fluorite-type PtSn₂ (space group Fm3̄m), neutral missing Sn atom, in the tin-rich limit, using a cell of 24 atoms / r²SCAN (remark: doubtful) / formation enthalpy: 0.64 eV
WMoS₃Se (space group R3m), neutral missing Se atom, pure-element reservoirs, 24-atom supercell / GGA-PBEsol (remark: doubtful: it includes the strain energy of another functional's geometry) / formation enthalpy: 2.78 eV
Sn3GeS4Se4 (space group P3m1), sheet, 2 layers / PET-OMat-S+D3(BJ) (machine-learned potential) / cleavage energy Ecl: 0.35 J m⁻²
CaBi₂ (space group Cmcm), (001) face, 11.3 Å slab / PBEsol+D3(BJ) / work function Φ: 3.86 eV
Si5Ge2C (space group P-42m) / GGA-PBE / DOS within ~0.4 eV of EF: 0.093 states/eV per atom
WMoSi₄ (space group I4₁/amd), (001) face, 15.6 Å slab / GGA-PBE / work function Φ: 4.53 eV
Y₂Sc₃InN₆ (space group Pm), neutral missing Y atom (site 1 of 2), pure-element reservoirs, 36-atom supercell / r²SCAN (remark: doubtful: it includes the strain energy of another functional's geometry) / formation enthalpy: 9.47 eV
CoPt₃Pd₈Ni₄ (space group R3m) / GGA-PBEsol / spin polarization near the Fermi level: -36.57 % / maximum atom-resolved spin moment: 2.001 Bohr magnetons
ZrTiNbN₃ (space group C2) / LDA (VWN) / DOS within ~0.4 eV of EF: 0.411 states/eV per atom
rubidium hexafluorobismuthate (space group R3̄), neutral F self-interstitial, in-plane strain: +2% biaxial, plane: (0001), cell size: 24 atoms, μi = μi(pure element) / GGA-PBE / formation enthalpy: 0.83 eV
TiMo₂TaS₈ (space group Pmm2), S-site P (next to 1 Mo and 2 Ti), 1 of 32 replaced / PET-OMat-S (machine-learned potential) (remark: doubtful: it includes the strain energy of another functional's geometry) / substitutional energy: 1.51 eV
PdPtSTe (space group Pmm2) / GGA-PBEsol / shear modulus (VRH average): 14.98 GPa / Hill Young's modulus EH: 42.76 GPa